According to PBEsol, polar orthorhombic (Pca21) ZrO2 with Ca on 3.12% of the cation sites and compensating vacancies on 1.56% of the O sites ((001) film at +2% biaxial strain, one quasi-random Zr31CaO63 cell, single domain, axis 1 the long one and 3 along the polarization as counted from fluorite) (remark: not checked against measurements) has an e33 piezoelectric coefficient of -2.00 C/m², an e31 piezoelectric coefficient of -2.61 C/m², an e32 piezoelectric coefficient of -2.06 C/m², an e15 piezoelectric coefficient of -0.52 C/m² and an e24 piezoelectric coefficient of 0.56 C/m².
At the r2SCAN level, wurtzite-structure ZnO with 25% of its cation sites occupied by Sr (stress-free, one quasi-random Zn36Sr12O48 cell, single domain) (remark: not checked against measurements) shows an e33 piezoelectric coefficient of 1.36 C/m², an e31 piezoelectric coefficient of -0.73 C/m², an e15 piezoelectric coefficient of -0.56 C/m² and a thin-film piezoelectric stress constant e31,f (clamped) of -1.53 C/m².
According to PBEsol, wurtzite-structure ZnO with 33.3% of its cation sites occupied by Mg ((0001) film at +1% biaxial strain, one quasi-random Zn32Mg16O48 cell, single domain) (remark: not checked against measurements) has an e33 piezoelectric coefficient of 1.56 C/m², an e31 piezoelectric coefficient of -0.58 C/m², an e15 piezoelectric coefficient of -0.42 C/m² and a thin-film piezoelectric stress constant e31,f (clamped) of -1.52 C/m².
At the r²SCAN+rVV10 level, polar orthorhombic (Pca21) Hf0.5Zr0.5O2 with N on 1.56% of the anion sites and F on 1.56% of the anion sites (stress-free, one quasi-random Hf16Zr16O62NF cell, single domain, axis 1 the long one and 3 along the polarization as counted from fluorite) (remark: not checked against measurements) shows an e33 piezoelectric coefficient of -1.38 C/m², an e31 piezoelectric coefficient of -1.55 C/m², an e32 piezoelectric coefficient of -1.59 C/m², an e15 piezoelectric coefficient of -0.24 C/m² and an e24 piezoelectric coefficient of 0.65 C/m².
At the r2SCAN level, wurtzite-structure GaN with 8.33% of its cation sites occupied by Y (stress-free, one quasi-random Ga44Y4N48 cell, single domain) (remark: not checked against measurements) shows an e33 piezoelectric coefficient of 1.06 C/m², an e31 piezoelectric coefficient of -0.48 C/m², an e15 piezoelectric coefficient of -0.29 C/m² and a thin-film piezoelectric stress constant e31,f (clamped) of -0.82 C/m².
At the PBEsol level, wurtzite AlN with Ca on 16.7% of the cation sites and Si on 16.7% of the cation sites ((0001) film at -2% biaxial strain, one quasi-random Al32Ca8Si8N48 cell, single domain) (remark: not checked against measurements; functionals disagree widely) shows an e33 piezoelectric coefficient of 0.81 C/m².
At the HSE06 level, polar orthorhombic (Pca21) HfO2 with La on 12.5% of the cation sites and compensating vacancies on 3.12% of the O sites (stress-free, one quasi-random Hf28La4O62 cell, single domain, axis 1 the long one and 3 along the polarization as counted from fluorite) (remark: not checked against measurements; the polar phase is strongly distorted) shows an e33 piezoelectric coefficient of -0.09 C/m², an e31 piezoelectric coefficient of -1.56 C/m², an e32 piezoelectric coefficient of -1.30 C/m², an e15 piezoelectric coefficient of -0.12 C/m² and an e24 piezoelectric coefficient of 0.55 C/m².
According to LDA, wurtzite AlN with Y on 33.3% of the cation sites (stress-free, one quasi-random Al32Y16N48 cell, single domain) (remark: not checked against measurements) has an e33 piezoelectric coefficient of 2.31 C/m², an e31 piezoelectric coefficient of -0.86 C/m², an e15 piezoelectric coefficient of -0.44 C/m² and a thin-film piezoelectric stress constant e31,f (clamped) of -2.21 C/m².
At the r2SCAN level, polar orthorhombic (Pca21) ZrO2 with Mg on 3.12% of the cation sites and compensating vacancies on 1.56% of the O sites ((001) film at -3% biaxial strain, one quasi-random Zr31MgO63 cell, single domain, axis 1 the long one and 3 along the polarization as counted from fluorite) (remark: not checked against measurements; functionals disagree widely) shows an e33 piezoelectric coefficient of -0.05 C/m².
At the r2SCAN level, polar orthorhombic ZrO2 (space group Pca2_1) with 6.25% of the cations replaced by Ta and 3.12% of the anions replaced by N (stress-free, one quasi-random Zr30Ta2O62N2 cell, single domain, axis 1 the long one and 3 along the polarization as counted from fluorite) (remark: not checked against measurements) shows an e33 piezoelectric coefficient of -1.50 C/m², an e31 piezoelectric coefficient of -2.31 C/m², an e32 piezoelectric coefficient of -2.05 C/m², an e15 piezoelectric coefficient of -0.39 C/m² and an e24 piezoelectric coefficient of 0.79 C/m².
At the r²SCAN+rVV10 level, polar orthorhombic (Pca21) HfO2 with La on 6.25% of the cation sites and compensating vacancies on 1.56% of the O sites ((001) film at -3% biaxial strain, one quasi-random Hf30La2O63 cell, single domain, axis 1 the long one and 3 along the polarization as counted from fluorite) (remark: not checked against measurements; functionals disagree widely) shows an e33 piezoelectric coefficient of -0.29 C/m².
According to PBEsol, polar orthorhombic (Pca21) Hf0.5Zr0.5O2 with Sc on 12.5% of the cation sites and compensating vacancies on 3.12% of the O sites ((001) film at 0% biaxial strain, one quasi-random Hf14Zr14Sc4O62 cell, single domain, axis 1 the long one and 3 along the polarization as counted from fluorite) (remark: not checked against measurements; functionals disagree widely) has an e33 piezoelectric coefficient of -0.60 C/m².
According to r2SCAN, FE o-phase ZrO2 (Pca2_1) containing substitutional Y (12.5% of cations, filling adjacent bc cation planes in turn) and compensating O vacancies (3.12% of O sites) (stress-free, Zr28Y4O62 cell, single domain, axis 1 the long one and 3 along the polarization as counted from fluorite) (remark: not checked against measurements; the polar phase is strongly distorted) has an e33 piezoelectric coefficient of -0.65 C/m², an e31 piezoelectric coefficient of -0.25 C/m², an e32 piezoelectric coefficient of -1.01 C/m², an e15 piezoelectric coefficient of 0.14 C/m² and an e24 piezoelectric coefficient of 1.38 C/m².
At the r2SCAN level, polar orthorhombic ZrO2 (space group 29) with a cation-site Te fraction of 12.5% (stress-free, one quasi-random Zr28Te4O64 cell, single domain, axis 1 the long one and 3 along the polarization as counted from fluorite) (remark: not checked against measurements) shows an e33 piezoelectric coefficient of -0.71 C/m², an e31 piezoelectric coefficient of -1.76 C/m², an e32 piezoelectric coefficient of -1.19 C/m², an e15 piezoelectric coefficient of -0.57 C/m² and an e24 piezoelectric coefficient of 0.78 C/m².
At the r2SCAN level, wurtzite-structure Al0.67Sc0.33N with 2.08% of its cation sites occupied by La (stress-free, one quasi-random Al31Sc16LaN48 cell, single domain) (remark: not checked against measurements) shows an e33 piezoelectric coefficient of 2.47 C/m², an e31 piezoelectric coefficient of -0.66 C/m², an e15 piezoelectric coefficient of -0.30 C/m² and a thin-film piezoelectric stress constant e31,f (clamped) of -2.17 C/m².
According to LDA, wurtzite-structure Al0.67Sc0.33N with 8.33% of its cation sites occupied by Ga ((0001) film at +3% biaxial strain, one quasi-random Al28Sc16Ga4N48 cell, single domain) (remark: not checked against measurements) has an e33 piezoelectric coefficient of 4.19 C/m², an e31 piezoelectric coefficient of -0.84 C/m², an e15 piezoelectric coefficient of -0.10 C/m² and a thin-film piezoelectric stress constant e31,f (clamped) of -5.54 C/m².